Calculated properties

Calculations on aqueous-phase [Cu(C2H2N3)(C2H3N3)(H2O)3]+ (square pyramidal, doublet, ligand bound by 2 ring N, protonated at ring N; ligand, in any protonation state: 1,2,4-triazole) with ωB97M-V/SMD//B3LYP-D4 with no outer waters yield a lowest Wiberg bond order from Cu to the ligand's ring N of 0.24, a highest Wiberg bond order from Cu to the ligand's ring N of 0.30, a minimum copper–water Wiberg bond index of 0.06 and a largest Cu–water Wiberg bond order of 0.17.